Calculated properties

According to r2SCAN, NaHf4N5 (R-3m) has an area-averaged γ of the equilibrium crystal shape (ECS) of 1.31 J/m2, a Wulff area fraction of the main facet family of 66 %, a flatness of the Wulff construction of 1.76, an elongation of the crystal's equilibrium form of 1, an equilibrium morphology sphericity of 0.81 and an energy of formation of a 5 nm nanocrystal of -1.596 eV/atom.
At the r2SCAN level, a (100)-oriented surface of Ca5YGe3 (Pnma) shows a workfunction of 2.4 eV.
At the r2SCAN level, a (112)-oriented surface of Cu4NiIn3Te8 (P-4) (slab: large) shows a hydrogen adsorption energy calculated with the r²SCAN functional of -0.13 eV, an E_ads of CO (r2SCAN) of -0.76 eV and a r2SCAN adsorption energy of H relative to that of CO of 0.63 eV.
According to HSE06, NaCu3Hf2O6 (C2/m) has a formation energy of -2.2 eV/atom.
At the r2SCAN+rVV10 level, InAsO4 (Pnma) (nonmagnetic calculation) shows a D_calc of 5.33 g cm⁻³ and a cohesive energy of the solid of 4.49 eV/atom.
At the r2SCAN level, a (131)-oriented surface of C49 TiSi2 (Cmcm) (remark: on (131), next to Ti) shows an Ea(H2* dissociation, r2SCAN) of 0.42 eV and a r2SCAN TS energy for H2 dissociation relative to the gas-phase molecule and clean surface of -0.03 eV.
According to r2SCAN, Al4GeO8 (F-43m) has a calculated bandgap energy of 1.7 eV.
At the rev-vdW-DF2 level, NH4Mo5S10·2NH3 (Pm) shows a formation energy of -0.6 eV/atom.
According to r2SCAN+rVV10, MgIn4As4Te (P-3m1) has a formation energy of -0.4 eV/atom.
According to rev-vdW-DF2, Zr5Sn6Se16 (Cm) has a formation energy of -0.9 eV/atom.
At the r2SCAN level, a (010)-oriented surface of ZrTiSi3Se (Cmcm) shows a workfunction of 4.9 eV.
At the r2SCAN level, LaPd3Al2 (P6/mmm) shows a rigidity modulus of 56 GPa and a Young's modulus of 145 GPa.
According to r2SCAN, a (01-18)-oriented surface of Ni2Cu3Al3 (R-3m) has an adsorption energy of intact H2 (r²SCAN) of -0.12 eV.
According to HSE06, KTaMoO6 (P2) has a cell volume per atom of 13 Å³ per atom.
At the r2SCAN+rVV10 level, CaAg8Cd2MnGe4Te8Se8 (C2) (remark: the magnetic order is undecided) shows a maximum magnetic moment on an individual atom of 4.35 μB, a spontaneous magnetization of 0.06 T and a ferromagnetic stabilization energy relative to the lowest competing magnetic order of -7 meV per magnetic atom.
According to r2SCAN+rVV10, KIn2 (Imma) has a K0 of 27 GPa.